crystal, space group, method, remark, result
Y2GaSe, Cmcm, DFT-HSE06, "without scattering by electrons; metallic, and in good metals electrons carry most of the heat; the lattice part leaves out scattering by electrons, so may be too high", "lattice contribution to the a-axis thermal conductivity at 300 K (HSE06 + BTE) 12.99 W/(m K); κ_lat along the b axis at 300 K from the phonon Boltzmann equation in HSE06 6.16 W/(m K); lattice thermal conductivity along the c axis at 300 K (BTE, HSE06) 14.10 W/(m K); Tr(κL)/3 of the isotope-pure crystal at 300 K from the phonon Boltzmann equation with HSE06 11.40 W/(m K); phonon thermal conductivity in the direction of highest conductivity at 300 K from HSE06 Boltzmann transport calculations 14.10 W/(m K)"
ilmenite-type zinc metastannate, -, DFT-HSE06, -, "lattice contribution to the a-axis thermal conductivity at 300 K (HSE06 + BTE) 6.88 W/(m K); κ_lat along the b axis at 300 K from the phonon Boltzmann equation in HSE06 6.88 W/(m K); lattice thermal conductivity along the c axis at 300 K (BTE, HSE06) 4.75 W/(m K); Λ at κ_cum/κL = 0.5 (HSE06 phonon BTE, 300 K) 34.2 nm; Tr(κL)/3 of the isotope-pure crystal at 300 K from the phonon Boltzmann equation with HSE06 6.24 W/(m K); τ_4ph⁻¹/τ_tot⁻¹ for heat-carrying phonons at T = 300 K (HSE06, Boltzmann equation) 15.9 %"
CaFe2O4-type BaHo2O4, -, DFT-HSE06, -, "lattice contribution to the a-axis thermal conductivity at 300 K (HSE06 + BTE) 4.22 W/(m K); κ_lat along the b axis at 300 K from the phonon Boltzmann equation in HSE06 9.01 W/(m K); lattice thermal conductivity along the c axis at 300 K (BTE, HSE06) 3.71 W/(m K); Λ at κ_cum/κL = 0.5 (HSE06 phonon BTE, 300 K) 35.5 nm; Tr(κL)/3 of the isotope-pure crystal at 300 K from the phonon Boltzmann equation with HSE06 5.66 W/(m K); τ_4ph⁻¹/τ_tot⁻¹ for heat-carrying phonons at T = 300 K (HSE06, Boltzmann equation) 5.3 %"
half-Heusler TiPtSn, F-43m, DFT-HSE06, -, "lattice contribution to the a-axis thermal conductivity at 300 K (HSE06 + BTE) 19.94 W/(m K); κ_lat along the b axis at 300 K from the phonon Boltzmann equation in HSE06 19.94 W/(m K); lattice thermal conductivity along the c axis at 300 K (BTE, HSE06) 19.94 W/(m K); Λ at κ_cum/κL = 0.5 (HSE06 phonon BTE, 300 K) 138.8 nm; Tr(κL)/3 of the isotope-pure crystal at 300 K from the phonon Boltzmann equation with HSE06 20.48 W/(m K); τ_4ph⁻¹/τ_tot⁻¹ for heat-carrying phonons at T = 300 K (HSE06, Boltzmann equation) 4.0 %"
strontium nickel molybdate, I4/m, DFT-HSE06, without scattering by spins, "lattice contribution to the a-axis thermal conductivity at 300 K (HSE06 + BTE) 2.27 W/(m K); κ_lat along the b axis at 300 K from the phonon Boltzmann equation in HSE06 2.27 W/(m K); lattice thermal conductivity along the c axis at 300 K (BTE, HSE06) 2.54 W/(m K); Tr(κL)/3 of the isotope-pure crystal at 300 K from the phonon Boltzmann equation with HSE06 2.37 W/(m K); phonon thermal conductivity in the direction of highest conductivity at 300 K from HSE06 Boltzmann transport calculations 2.54 W/(m K)"
Mn2CrSbO6, P21/c, DFT-HSE06, without scattering by spins, "lattice contribution to the a-axis thermal conductivity at 300 K (HSE06 + BTE) 4.52 W/(m K); κ_lat along the b axis at 300 K from the phonon Boltzmann equation in HSE06 4.24 W/(m K); lattice thermal conductivity along the c axis at 300 K (BTE, HSE06) 4.84 W/(m K); Tr(κL)/3 of the isotope-pure crystal at 300 K from the phonon Boltzmann equation with HSE06 4.61 W/(m K); phonon thermal conductivity in the direction of highest conductivity at 300 K from HSE06 Boltzmann transport calculations 5.06 W/(m K)"
BaGa(BO3)F2, P63/m, DFT-HSE06, -, "lattice contribution to the a-axis thermal conductivity at 300 K (HSE06 + BTE) 1.62 W/(m K); κ_lat along the b axis at 300 K from the phonon Boltzmann equation in HSE06 1.62 W/(m K); lattice thermal conductivity along the c axis at 300 K (BTE, HSE06) 1.47 W/(m K); Λ at κ_cum/κL = 0.5 (HSE06 phonon BTE, 300 K) 9.5 nm; Tr(κL)/3 of the isotope-pure crystal at 300 K from the phonon Boltzmann equation with HSE06 1.59 W/(m K); τ_4ph⁻¹/τ_tot⁻¹ for heat-carrying phonons at T = 300 K (HSE06, Boltzmann equation) 16.9 %"
KNaGdNbO5, P4/nmm, DFT-HSE06, without scattering by spins, "lattice contribution to the a-axis thermal conductivity at 300 K (HSE06 + BTE) 2.74 W/(m K); κ_lat along the b axis at 300 K from the phonon Boltzmann equation in HSE06 2.74 W/(m K); lattice thermal conductivity along the c axis at 300 K (BTE, HSE06) 1.77 W/(m K); Tr(κL)/3 of the isotope-pure crystal at 300 K from the phonon Boltzmann equation with HSE06 2.42 W/(m K); phonon thermal conductivity in the direction of highest conductivity at 300 K from HSE06 Boltzmann transport calculations 2.74 W/(m K)"